Computed values

According to r²SCAN shifted to the HSE06 gap, KGd(SO4)2 (space group P-1) has a photon energy at which the direct absorption coefficient reaches 1 μm⁻¹ of 7.46 eV, a computed onset–gap separation (E_onset − E_gap) of 0.08 eV, a photon energy at which the direct absorption coefficient reaches 10 μm⁻¹ of 9.31 eV, a direct-transition absorption coefficient α(589 nm) of 0.00 per μm and an ideal solar cell efficiency for a 0.5 μm thick absorber with direct absorption only of 0.0 %. According to r²SCAN+rVV10 shifted to the HSE06 gap, C₈H₇ClO (space group #19) has a photon energy at which the direct absorption coefficient reaches 1 μm⁻¹ of 4.41 eV, a computed onset–gap separation (E_onset − E_gap) of 0.30 eV, a photon energy at which the direct absorption coefficient reaches 10 μm⁻¹ of 4.52 eV, a direct-transition absorption coefficient α(589 nm) of 0.00 per μm and an ideal solar cell efficiency for a 0.5 μm thick absorber with direct absorption only of 0.0 %.